Q: What does RPBE + a Boltzmann size-effect model give for orthorhombic ScGe (Cmcm, no. 63) (grain-boundary-free, perfectly rough surfaces (p = 0), orientationally averaged) (remark: not checked against measurements; its bulk resistivity comes from a calculation that missed its lab check)?
A: The ρ<sub>film</sub> (5 nm, 295 K) is 71.5 μΩ·cm, the ρ<sub>film</sub> (10 nm, 295 K) is 54.7 μΩ·cm, the ρ<sub>film</sub> (20 nm, 295 K) is 46.1 μΩ·cm and the ρ<sub>film</sub> (50 nm, 295 K) is 41.3 μΩ·cm.

Task: estimate the r2SCAN + a Boltzmann size-effect model result for B20 CoSi (P213) ((110) top surface, current in that plane and perpendicular to [001], single crystal with fully diffuse surfaces) (remark: not checked against measurements; its bulk resistivity comes from a calculation that missed its lab check; leaves out conduction by topological surface states).
Answer: ρ<sub>film</sub> (5 nm, 295 K) 187 μΩ·cm, ρ<sub>film</sub> (10 nm, 295 K) 136 μΩ·cm and ρ<sub>film</sub> (20 nm, 295 K) 106 μΩ·cm

Q: What does RPBE + a Boltzmann size-effect model give for LiIrAl2 (Fm-3m) (averaged over orientations, single crystal with fully diffuse surfaces) (remark: not checked against measurements; its bulk resistivity comes from a calculation that missed its lab check)?
A: The ρ<sub>film</sub> (5 nm, 295 K) is 18.9 μΩ·cm, the ρ<sub>film</sub> (10 nm, 295 K) is 14.7 μΩ·cm, the ρ<sub>film</sub> (20 nm, 295 K) is 12.5 μΩ·cm and the ρ<sub>film</sub> (50 nm, 295 K) is 11.2 μΩ·cm.

Task: estimate the r2SCAN + a Boltzmann size-effect model result for orthorhombic YNi<sub>4</sub>Si (Cmmm, no. 65) ((100) top surface, current along [001], single crystal, fully diffuse surfaces, setting with a < b) (remark: not checked against measurements; its bulk resistivity comes from a calculation that missed its lab check).
Answer: ρ<sub>film</sub> (5 nm, 295 K) 25.7 μΩ·cm, ρ<sub>film</sub> (10 nm, 295 K) 20.3 μΩ·cm and ρ<sub>film</sub> (20 nm, 295 K) 17.5 μΩ·cm

Task: estimate the r2SCAN + a Boltzmann size-effect model result for hcp Zn (P63/mmc) ((10-11) top surface, current along [-12-10], single crystal with fully diffuse surfaces).
Answer: ρ<sub>film</sub> (5 nm, 295 K) 13.9 μΩ·cm, ρ<sub>film</sub> (10 nm, 295 K) 10.7 μΩ·cm and ρ<sub>film</sub> (20 nm, 295 K) 8.95 μΩ·cm

Task: estimate the r2SCAN + a Boltzmann size-effect model result for CaCu5-type SrCu<sub>5</sub> (monocrystalline with (10-11) top facet, current flow along [-12-10], zero surface specularity) (remark: not checked against measurements; its bulk resistivity comes from a calculation that missed its lab check).
Answer: ρ<sub>film</sub> (5 nm, 295 K) 26.8 μΩ·cm, ρ<sub>film</sub> (10 nm, 295 K) 20.4 μΩ·cm and ρ<sub>film</sub> (20 nm, 295 K) 16.9 μΩ·cm

Q: What does r2SCAN + a Boltzmann size-effect model give for L10 PdZn (P4/mmm, no. 123) ((110) single crystal, in-plane transport perpendicular to [001], fully diffuse surface scattering (p = 0)) (remark: not checked against measurements; its bulk resistivity comes from a calculation that missed its lab check)?
A: The ρ<sub>film</sub> (5 nm, 295 K) is 9.46 μΩ·cm, the ρ<sub>film</sub> (10 nm, 295 K) is 7.34 μΩ·cm and the ρ<sub>film</sub> (20 nm, 295 K) is 6.12 μΩ·cm.

Q: What does r2SCAN + a Boltzmann size-effect model give for B2 RuAl (Pm-3m, no. 221) (monocrystalline with (110) top facet, current flow along [001], zero surface specularity) (remark: not checked against measurements; its bulk resistivity comes from a calculation that missed its lab check)?
A: The ρ<sub>film</sub> (5 nm, 295 K) is 10.7 μΩ·cm, the ρ<sub>film</sub> (10 nm, 295 K) is 8.69 μΩ·cm and the ρ<sub>film</sub> (20 nm, 295 K) is 7.64 μΩ·cm.

Q: What does RPBE + a Boltzmann size-effect model give for Ti<sub>2</sub>SnC MAX phase (grain-boundary-free, perfectly rough surfaces (p = 0), orientationally averaged) (remark: not checked against measurements; its bulk resistivity comes from a calculation that missed its lab check)?
A: The ρ<sub>film</sub> (5 nm, 295 K) is 35.6 μΩ·cm, the ρ<sub>film</sub> (10 nm, 295 K) is 27.0 μΩ·cm, the ρ<sub>film</sub> (20 nm, 295 K) is 22.5 μΩ·cm and the ρ<sub>film</sub> (50 nm, 295 K) is 19.9 μΩ·cm.

Q: What does r2SCAN + a Boltzmann size-effect model give for tetragonal YNi<sub>2</sub>Ge<sub>2</sub> (I4/mmm, no. 139) (monocrystalline with (101) top facet, current flow along [010], zero surface specularity) (remark: not checked against measurements; its bulk resistivity comes from a calculation that missed its lab check)?
A: The ρ<sub>film</sub> (5 nm, 295 K) is 43.9 μΩ·cm, the ρ<sub>film</sub> (10 nm, 295 K) is 36.3 μΩ·cm and the ρ<sub>film</sub> (20 nm, 295 K) is 32.4 μΩ·cm.

Task: estimate the r2SCAN + a Boltzmann size-effect model result for orthorhombic Ni<sub>3</sub>Sn (Pmmn, no. 59) ((010) top surface, current along [100], single crystal, fully diffuse surfaces, setting with a < b) (remark: not checked against measurements; its bulk resistivity comes from a calculation that missed its lab check).
Answer: ρ<sub>film</sub> (5 nm, 295 K) 15.9 μΩ·cm, ρ<sub>film</sub> (10 nm, 295 K) 11.5 μΩ·cm and ρ<sub>film</sub> (20 nm, 295 K) 9.12 μΩ·cm

Task: estimate the r2SCAN + a Boltzmann size-effect model result for CrB-type YSi (monocrystalline with (111) top facet, current flow along [1-10], zero surface specularity) (remark: not checked against measurements; its bulk resistivity comes from a calculation that missed its lab check).
Answer: ρ<sub>film</sub> (5 nm, 295 K) 90.4 μΩ·cm, ρ<sub>film</sub> (10 nm, 295 K) 66.5 μΩ·cm and ρ<sub>film</sub> (20 nm, 295 K) 54.1 μΩ·cm

Task: estimate the r2SCAN + a Boltzmann size-effect model result for LaNi2Si (R-3m) ((11-20) top surface, current along [1-10-1], single crystal with fully diffuse surfaces) (remark: not checked against measurements; its bulk resistivity comes from a calculation that missed its lab check).
Answer: ρ<sub>film</sub> (5 nm, 295 K) 63.3 μΩ·cm, ρ<sub>film</sub> (10 nm, 295 K) 52.6 μΩ·cm and ρ<sub>film</sub> (20 nm, 295 K) 46.3 μΩ·cm

Q: What does r2SCAN + a Boltzmann size-effect model give for NiAs-type CuSn (P6<sub>3</sub>/mmc, no. 194) (monocrystalline with (11-20) top facet, current flow along [0001], zero surface specularity) (remark: not checked against measurements; its bulk resistivity comes from a calculation that missed its lab check)?
A: The ρ<sub>film</sub> (5 nm, 295 K) is 17.1 μΩ·cm, the ρ<sub>film</sub> (10 nm, 295 K) is 12.4 μΩ·cm and the ρ<sub>film</sub> (20 nm, 295 K) is 9.66 μΩ·cm.

Task: estimate the r2SCAN + a Boltzmann size-effect model result for tetragonal CaCo<sub>2</sub>Si<sub>2</sub> (I4/mmm, no. 139) (monocrystalline with (111) top facet, current flow along [1-10], zero surface specularity) (remark: not checked against measurements; its bulk resistivity comes from a calculation that missed its lab check).
Answer: ρ<sub>film</sub> (5 nm, 295 K) 28.4 μΩ·cm, ρ<sub>film</sub> (10 nm, 295 K) 21.5 μΩ·cm and ρ<sub>film</sub> (20 nm, 295 K) 17.7 μΩ·cm

Q: What does r2SCAN + a Boltzmann size-effect model give for FeB-type TiSi (monocrystalline with (011) top facet, current flow along [01-1], zero surface specularity) (remark: not checked against measurements; its bulk resistivity comes from a calculation that missed its lab check)?
A: The ρ<sub>film</sub> (5 nm, 295 K) is 50.9 μΩ·cm, the ρ<sub>film</sub> (10 nm, 295 K) is 36.2 μΩ·cm and the ρ<sub>film</sub> (20 nm, 295 K) is 28.2 μΩ·cm.

Task: estimate the r2SCAN + a Boltzmann size-effect model result for tetragonal YPd<sub>2</sub>Si<sub>2</sub> (I4/mmm, no. 139) ((110) single crystal, in-plane transport perpendicular to [1-11], fully diffuse surface scattering (p = 0)) (remark: not checked against measurements; its bulk resistivity comes from a calculation that missed its lab check).
Answer: ρ<sub>film</sub> (5 nm, 295 K) 27.8 μΩ·cm, ρ<sub>film</sub> (10 nm, 295 K) 22.7 μΩ·cm and ρ<sub>film</sub> (20 nm, 295 K) 20.0 μΩ·cm

Task: estimate the r2SCAN + a Boltzmann size-effect model result for hexagonal CaZn<sub>5</sub> (P6/mmm, no. 191) ((11-20) single crystal, in-plane transport perpendicular to [0001], fully diffuse surface scattering (p = 0)) (remark: not checked against measurements; its bulk resistivity comes from a calculation that missed its lab check).
Answer: ρ<sub>film</sub> (5 nm, 295 K) 30.4 μΩ·cm, ρ<sub>film</sub> (10 nm, 295 K) 21.9 μΩ·cm and ρ<sub>film</sub> (20 nm, 295 K) 17.7 μΩ·cm

Q: What does r2SCAN + a Boltzmann size-effect model give for cubic Li<sub>2</sub>AgSn (F-43m, no. 216) ((110) single crystal, in-plane transport perpendicular to [1-10], fully diffuse surface scattering (p = 0)) (remark: not checked against measurements; its bulk resistivity comes from a calculation that missed its lab check)?
A: The ρ<sub>film</sub> (5 nm, 295 K) is 19.5 μΩ·cm, the ρ<sub>film</sub> (10 nm, 295 K) is 14.5 μΩ·cm and the ρ<sub>film</sub> (20 nm, 295 K) is 11.8 μΩ·cm.

Task: estimate the r2SCAN + a Boltzmann size-effect model result for CaAg2Ge2 (I4/mmm) ((111) top surface, current in that plane and perpendicular to [1-10], single crystal with fully diffuse surfaces) (remark: not checked against measurements; its bulk resistivity comes from a calculation that missed its lab check).
Answer: ρ<sub>film</sub> (5 nm, 295 K) 18.8 μΩ·cm, ρ<sub>film</sub> (10 nm, 295 K) 14.0 μΩ·cm and ρ<sub>film</sub> (20 nm, 295 K) 11.4 μΩ·cm

Q: What does RPBE + a Boltzmann size-effect model give for hexagonal NbSi<sub>2</sub> (grain-boundary-free, perfectly rough surfaces (p = 0), orientationally averaged) (remark: not checked against measurements; its bulk resistivity comes from a calculation that missed its lab check)?
A: The ρ<sub>film</sub> (5 nm, 295 K) is 58.9 μΩ·cm, the ρ<sub>film</sub> (10 nm, 295 K) is 48.0 μΩ·cm, the ρ<sub>film</sub> (20 nm, 295 K) is 42.4 μΩ·cm and the ρ<sub>film</sub> (50 nm, 295 K) is 39.1 μΩ·cm.

Q: What does r2SCAN + a Boltzmann size-effect model give for Re2C (P63/mmc) ((10-10) top surface, current in that plane and perpendicular to [-12-10], single crystal with fully diffuse surfaces) (remark: not checked against measurements; its bulk resistivity comes from a calculation that missed its lab check)?
A: The ρ<sub>film</sub> (5 nm, 295 K) is 7.09 μΩ·cm, the ρ<sub>film</sub> (10 nm, 295 K) is 5.78 μΩ·cm and the ρ<sub>film</sub> (20 nm, 295 K) is 5.06 μΩ·cm.

Task: estimate the r2SCAN + a Boltzmann size-effect model result for Ga (Cmcm) ((101) top surface, current in that plane and perpendicular to [10-1], single crystal with fully diffuse surfaces) (remark: the lattice has imaginary phonons at 295 K in one or more functionals).
Answer: ρ<sub>film</sub> (5 nm, 295 K) 19.1 μΩ·cm, ρ<sub>film</sub> (10 nm, 295 K) 14.6 μΩ·cm and ρ<sub>film</sub> (20 nm, 295 K) 12.2 μΩ·cm

Task: estimate the RPBE + a Boltzmann size-effect model result for PdBi (P63/mmc) (averaged over orientations, single crystal with fully diffuse surfaces) (remark: not checked against measurements; its bulk resistivity comes from a calculation that missed its lab check).
Answer: ρ<sub>film</sub> (5 nm, 295 K) 24.0 μΩ·cm, ρ<sub>film</sub> (10 nm, 295 K) 18.7 μΩ·cm, ρ<sub>film</sub> (20 nm, 295 K) 16.0 μΩ·cm and ρ<sub>film</sub> (50 nm, 295 K) 14.4 μΩ·cm